Computed values

Al2As4Ba2Mg (C2/m), neutral oxygen interstitial defect, 36-atom supercell, referenced to the pure elements by SevenNet-0 (machine-learned potential) → formation energy E_f -2.5 eV